DFT results

When the point defect Co_Si in 3C-SiC (q = +1, defect density 1×10²⁰ cm⁻³, RTA at 300 K, without phonon-carrier scattering) is calculated with r²SCAN + T-matrix and Boltzmann transport (remark: this method missed its lab check on dopants that give free carriers; the defect's scattering is probably a little low; may not be converged in the phonon mesh), the ν at 50% cumulative κL is 3.0 THz and the phonon mean free path (MFP) at which cumulative κ reaches 50% of the total is 1100 nm.
When the point defect Sn_Al in AlN (q = +1, defect density 1×10²⁰ cm⁻³, RTA at 300 K, without phonon-carrier scattering) is calculated with r²SCAN + T-matrix and Boltzmann transport (remark: this method missed its lab check on dopants that give free carriers; the defect's scattering is probably a little low), the ν at 50% cumulative κL is 6.3 THz and the phonon mean free path (MFP) at which cumulative κ reaches 50% of the total is 76 nm.